Computed values

r2SCAN+rVV10 run on free-standing (110) slab of tetragonal (P42/nmc) HfO2 with 6 cation layers, Miller indices referred to a 3.6 × 3.6 × 5.2 Å cell, 1×2 surface cell, clean surfaces, symmetry-constrained (remark: not checked against measurements; keeps its phase only while its symmetry is held; the k-mesh can miss a band edge) finished: ionization energy averaged over both surfaces = 8.10 eV, EA (average of both surfaces) = 3.85 eV, theoretical VBM–CBM gap (counting any surface states) = 4.25 eV
one-shot HSE06 on r2SCAN+rVV10 orbitals and geometries run on slab model of the antipolar orthorhombic Pbca Hf0.5Zr0.5O2 (001) surface (free-standing, 6 cation layers), indexing basis (a, b, c) = (10.0, 5.2, 5.1) Å, interleaved Hf and Zr planes, ε∥ = -1.5% (biaxial), both faces bare (remark: this method missed its lab check; the k-mesh can miss a band edge) finished: ionisation energy from the bulk band edge (mean of both faces) = 8.44 eV
one-shot HSE06 on r2SCAN+rVV10 orbitals and geometries run on a free-standing (112) film of 8 cation layers cut from tetragonal (P42/nmc) ZrO2, indexed on a 3.6 × 3.6 × 5.2 Å cell, with 1 HCl taken up on each face per 37 Å² cell (remark: not checked against measurements; it may have no barrier to the lower form; sensitive to the arrangement of H; only metastable; the k-mesh can miss a band edge) finished: ionization potential (IP) at the face with the higher vacuum level = 9.06 eV, E_vac − E_VBM at the surface with the lower E_vac = 8.81 eV, electron affinity χ on the side with the higher vacuum level = 3.52 eV, electron affinity of the surface with the lower vacuum level = 3.28 eV, theoretical VBM–CBM gap (counting any surface states) = 5.54 eV
r2SCAN+rVV10 run on β-Ga2O3 film (C2/m phase, (100) orientation, free-standing, 8 cation layers), indices defined for lattice constants 12.2, 3.0, 5.8 Å, nothing adsorbed (remark: not checked against measurements; the k-mesh can miss a band edge) finished: ionization energy averaged over both surfaces = 7.34 eV, EA (average of both surfaces) = 4.43 eV, theoretical VBM–CBM gap (counting any surface states) = 2.91 eV